Simulation summary

chromium hafnium zirconium oxide CrHf14ZrO32 (space group No. 1) | r2SCAN meta-GGA (remark: the magnetic order is undecided) | maximum on-site magnetic moment 1.76 Bohr magnetons | saturation magnetization 0.04 T | ferromagnetic stabilization energy relative to the lowest competing magnetic order 0.0 meV per magnetic atom
vanadium iron silicide VFe3Si2 (space group No. 164) | r2SCAN meta-GGA | maximum on-site magnetic moment 1.40 Bohr magnetons | saturation magnetization 0.00 T | Fermi-level spin polarization magnitude 0.00 % | ferromagnetic stabilization energy relative to the lowest competing magnetic order -28 meV per magnetic atom